formula, space group, theory, lowest optical phonon at the zone centre (negative if imaginary) [cm⁻¹]
Co2Cu, "P2/m, no. 10", MEAM (force field), 120.7
VSnS4, "P2/m, no. 10", PBE+D3(BJ), -68.11
Nb2SC, Imm2, PBE, 164.3
PdNiSi2, Pmn21, MACE-MPA-0 (machine-learned potential), 99.14
Ge3C, "P3m1, no. 156", PET-OMat-S (machine-learned potential), 76.16
AgCuAl2, "R3m, no. 160", SevenNet-0 (machine-learned potential), 73.05
Zn2NCl, "R3m, no. 160", PBE+D3(BJ), 69.52
Ta3NbC4, "P4/mmm, no. 123", PET-MAD-S 1.6 (machine-learned potential), 10.78